First-principles data

Formula	Space group	Case	Theory	Remark	Orbital MR (B ⊥ I, Bλ = 100 T nm, three-axis average) [%]	Orbital MR (B ⊥ I, Bλ = 1000 T nm, three-axis average) [%]	Three-axis-averaged longitudinal orbital magnetoresistance at Bλ = 100 T·nm [%]	Three-axis-averaged longitudinal orbital magnetoresistance at Bλ = 1000 T·nm [%]
Zr5Pb3	P63/mcm, hexagonal	r2SCAN-relaxed structure	r2SCAN + Boltzmann transport with a constant mean free path	not checked against measurements	2.3	58	1.1	21
primitive tetragonal YRh4B4	-	r2SCAN-relaxed structure	LAK + Boltzmann transport with a constant mean free path	not checked against measurements	2.0	39	1.1	19
LaRh3Ga2	P6/mmm, hexagonal	r2SCAN-relaxed structure	LAK + Boltzmann transport with a constant mean free path	not checked against measurements	1.3	28	0.71	12
KB6	Pm-3m	r2SCAN structure	PBEsol + Boltzmann transport with a constant mean free path	not checked against measurements	0.55	16	0.17	3.1
C14 TaCr2	-	r2SCAN-relaxed structure	LAK + Boltzmann transport with a constant mean free path	not checked against measurements	1.2	27	0.34	6.5
filled skutterudite LaOs4P12	-	r2SCAN-relaxed structure	HSE06 + Boltzmann transport with a constant mean free path	not checked against measurements	0.73	29	0.43	19
Mg3Au	P63/mmc, hexagonal	r2SCAN-relaxed structure	PBEsol + Boltzmann transport with a constant mean free path	not checked against measurements	1.9	41	0.82	13
V5Si3	I4/mcm	r2SCAN structure	PBEsol + Boltzmann transport with a constant mean free path	not checked against measurements	4.6	83	1.9	25
hexagonal TaSi2	-	r2SCAN-relaxed structure	r2SCAN + Boltzmann transport with a constant mean free path	not checked against measurements	0.64	26	0.47	18
Cu3AsS4	P-43m, cubic	r2SCAN-relaxed structure	HSE06 + Boltzmann transport with a constant mean free path	not checked against measurements	2.8	95	2.1	25
CsCu4S3	P4/mmm, tetragonal	r2SCAN-relaxed structure	HSE06 + Boltzmann transport with a constant mean free path	not checked against measurements	1.1	43	0.97	21
Al4Ca	I4/mmm, tetragonal	r2SCAN-relaxed structure	r2SCAN + Boltzmann transport with a constant mean free path	not checked against measurements	3.9	85	2.1	29